First-principles data

## ZnBeTe$_2$ (I-42d, no. 122), H$_{i}$ defect
the study of a defect (r2SCAN, against HSE06's band edges) results
defect's formation energy in mid-gap, under the growth that favours it: 1.86 eV

## ScZrNbSi$_3$O$_{12}$ (I4$_1$md, no. 109), H$_{i}$ defect
the study of a defect (r2SCAN, against HSE06's band edges, with one trapped carrier's self-interaction removed) results
defect's formation energy in mid-gap, under the growth that favours it: 0.02 eV

## aluminum tantalate (I4$_1$md, no. 109), F$_{i}$ defect
the study of a defect (r2SCAN, against HSE06's band edges) results
defect's formation energy in mid-gap, under the growth that favours it: 3.13 eV
mid-gap cost of interstitial F from its element: 0.18 eV

## Cu$_2$BeGeS$_4$ (I-42m, no. 121), V$_{Cu}$ defect
the study of a defect (r2SCAN+rVV10, against HSE06's band edges) results
defect's formation energy in mid-gap, under the growth that favours it: 0.09 eV

## La$_2$YO$_3$TeI (P4/nmm, no. 129), H$_{i}$ defect
the study of a defect (r2SCAN+rVV10, against HSE06's band edges) results
defect's formation energy in mid-gap, under the growth that favours it: 1.67 eV

## LiAl$_2$VN$_4$ (I-42m, no. 121), C$_{N}$ defect
the study of a defect (r2SCAN, against HSE06's band edges) results
defect's formation energy in mid-gap, under the growth that favours it: 5.32 eV
peak energy of the acceptor's emission: 1.41 eV

## Al$_3$AsP$_2$ (Imm2, no. 44), H$_{i}$ defect
the study of a defect (r2SCAN+rVV10, against HSE06's band edges) results
defect's formation energy in mid-gap, under the growth that favours it: 2.03 eV

## GaAl$_3$SbAs$_3$ (Pmm2, no. 25), H$_{i}$ defect
the study of a defect (r2SCAN, against HSE06's band edges) results
defect's formation energy in mid-gap, under the growth that favours it: 1.53 eV